Simulation summary

| formula | space group | system | method | remark | result |
|---|---|---|---|---|---|
| trigonal WMoSSe2Te | P3m1, No. 156 | neutral sulfur on the tungsten site (SW) (next to 6 Se), 48 atoms per supercell, pure elements as reference | r²SCAN+rVV10 | - | energy of formation 5.48 eV |
| orthorhombic KNaS | Pnma, No. 62 | iodine-on-sulfur substitution (IS), on 1 of 8 sublattice sites | GGA-PBEsol | - | substitution energy 1.47 eV |
| 1T-TiS2 | P-3m1 | Bi substituting for S, 1 in 18 | r²SCAN+D3(BJ) | - | lattice parameter along the a axis 3.399 angstrom; cell length c 5.847 angstrom; average nearest-neighbor distance at the 3-coordinate dopant site 2.980 angstrom; per-atom volume change ΔV/V0 2.352 % |
| Sr2Bi2O5 | P21/c | neutral Bi vacancy, 36-atom cell | r²SCAN+D3(BJ) | - | calculated maximum bandgap in the neighbourhood of the Fermi energy 1.642 eV; calculated E_LUMO − E_HOMO 0.878 eV |
| rhombohedral Na2ScAgCl6 | R3, No. 146 | neutral interstitial chlorine (Cl_i), 30-site supercell | r2SCAN meta-GGA | - | maximum host-atom displacement 1.638 angstrom |
| triclinic InGa3B4As6Sb2 | P1, No. 1 | - | r2SCAN meta-GGA | - | mean Ga–neighbor distance (4 nearest neighbors) 2.482 angstrom |
| TiRu2Ni3Al4 | - | (110) film, about 8 Å thick, with Pt for the outermost Al | DFT-LDA | - | N(E) within ~0.2 eV of EF 0.826 states/eV per atom |
| InNbO3 | R-3 | - | rVV10 | - | formation energy per atom -2.28 eV/atom |
| orthorhombic Sr4FeSbO8 | Cmmm, No. 65 | neutral strontium monovacancy (VSr) (site 2 of 2), 28-site supercell | TASK | not the ground state | total magnetic moment per cell 7.999 μ_B; max. atomic spin moment ms 3.607 μ_B |
| hexagonal tricobalt nitride | P6_322, No. 182 | arsenic-on-nitrogen substitution (AsN), 25% As substitution | r2SCAN meta-GGA | - | N(E) within ~0.4 eV of EF 0.911 states/eV per atom; spin polarization ratio near the Fermi energy -54.14 %; total magnetic moment per cell 19.25 μ_B; max. atomic spin moment ms 1.874 μ_B |
| CaHI | P4/nmm | sheet, 1 layer | rev-vdW-DF2 | - | electron affinity 2.82 eV |
| triclinic Ti3Nb2Ru5 | P-1, No. 2 | hafnium-on-niobium substitution (HfNb), on 1 of 6 sublattice sites | GGA-PBEsol | - | substitution energy -0.99 eV |
| rutile ruthenium oxide | - | - | MS-B86bl | - | N(E) within ~0.4 eV of EF 0.578 states/eV per atom |
| monoclinic Ba2AgIn2(010) slab | C2/m, No. 12 | thickness t = 7.8 Å | GGA-PBEsol | - | calculated band gap 0.00 eV |
| trigonal Ba3Hf2ZrO9 | P-3m1, No. 164 | neutral barium monovacancy (VBa) (site 2 of 2), 45-site supercell | HLE16 | - | total magnetic moment per cell 2 μ_B; max. atomic spin moment ms 0.132 μ_B |
| tetragonal CsIn3 | I-4m2, No. 119 | - | HSE06 hybrid DFT | doubtful: it includes the strain energy of another functional's geometry | formation energy per atom -0.20 eV/atom |
| Be2GeSiP4 | I-4 | - | GGA-PBEsol | - | bulk elastic modulus 94 GPa |
| monoclinic K3BAs2(110) slab | C2/c, No. 15 | thickness t = 6.3 Å | HLE16 | - | ionisation energy 3.49 eV |
| monoclinic TaTe3 | P2_1/m, No. 11 | two-dimensional crystal, 2-layer | r²SCAN+D3(BJ) | - | calculated band gap 0.00 eV |
| monoclinic HfTiSnSe3S3 | Cm, No. 8 | - | HSE06+D3 | - | ΔH_mix relative to HfTiSnS6 (Cm) and HfTiSnSe6 (Cm) 14.69 meV/atom |
| monoclinic WO3 | P21/c | As substituting for W (site 2 of 2), 1 in 8 | r2SCAN meta-GGA | - | lattice parameter along the a axis 7.415 angstrom; lattice constant b 7.439 angstrom; cell length c 10.48 angstrom; average nearest-neighbor distance at the 6-coordinate dopant site 1.828 angstrom; per-atom volume change ΔV/V0 -4.380 % |
| Fe2IrRh3Pt3 | Cm | - | MACE-MPA-0 (machine-learned potential) | not the ground state | formation energy per atom -0.08 eV/atom |
| monoclinic CsTaP2O8 | C2/m, No. 12 | fluorine-on-oxygen substitution (FO) (site 2 of 3), on 1 of 24 sublattice sites | r2SCAN meta-GGA | - | lattice parameter along the a axis 8.817 angstrom; lattice constant b 5.307 angstrom; cell length c 8.738 angstrom; mean nearest-neighbor distance dNN of the dopant site 1.566 angstrom; per-atom volume change ΔV/V0 0.456 % |
| cubic Ti3Sn | Pm-3m, No. 221 | - | r²SCAN+D3(BJ) | - | N(E) within ~0.4 eV of EF 1.346 states/eV per atom |